- TlNiVO4 (Pnma): DFT-r2SCAN magnetic moment 0.00 Bohr magnetons per atom
- C14 Laves phase TiFe2 (P63/mmc), (0001) plane strained biaxially by -3%: DFT-PBEsol magnetic moment 0.31 Bohr magnetons per atom
- CrNbCSi (R3m): DFT-PBE magnetic moment 0.15 Bohr magnetons per atom
- NaCrP2S7 (C2): DFT-PBE magnetic moment 0.27 Bohr magnetons per atom
- TaTiO4 (Cmmm): DFT-PBEsol magnetic moment 0.10 Bohr magnetons per atom
- Ho (P63/mmc): MS2 magnetic moment 3.81 Bohr magnetons per atom [expt.: saturation moment per atom 10.34 μB (magnetization)]
- CeB6 (Pm-3m): DFT-PBE magnetic moment 0.10 Bohr magnetons per atom
- magnetite (Fe3O4), -2.4% [111] uniaxial strain: DFT-PBE (remark: not the ground state; doubtful: the cells may be in different spin or electronic states, so their differences needn't come from the stated change) magnetic moment 1.67 Bohr magnetons per atom [expt.: unstrained Fe3O4 (magnetite, Fd-3m): saturation moment per atom 0.586 μB (0 K)]